Calculated properties

* BH2OC(CH3)(CHC(CH3)(O))/Rh(100): rev-vdW-DF2 (remark: a lower, chelated state may have been missed; some starts fell apart, so it may be short-lived) longest oxygen-carbon bond length in the adsorbate 1.40 Å, r_max(C–C), adsorbate-internal bonds 1.52 Å